At the r²SCAN+rVV10 level, a freestanding sheet of HfTaTe4 (P2/m, #10) (1-layer-thick film) shows a work function Φ of 4.56 eV.
At the HSE03 level, neutral antisite Sn on the Si sublattice (Sn_Si) (next to 2 Ge, 1 Si and 1 Sn) in SnSi2Ge3 (Cm, #8) (36 atoms/cell) shows a computed largest energy gap near the Fermi level of 0.734 eV and a computed energy gap between occupied and unoccupied states of 0.734 eV.